F-covered Si(001)-2×1, reaction H2(g) + F* → H* + HF(g) (exchange with a surface group; the two bonds swap partners) at a surface Si atom, 2.36 nm² cell
functional: ωB97M-V//r²SCAN+rVV10 with a CCSD(T) cluster correction
remark: not checked against measurements
reactant adsorption energy (negative if bound): -0.08 eV
reaction energy with both reactants and products at infinite separation: 0.81 eV
reaction energy from separated reactants to adsorbed products, before desorption: 0.44 eV
E$_{des}$ of the gaseous product: 0.37 eV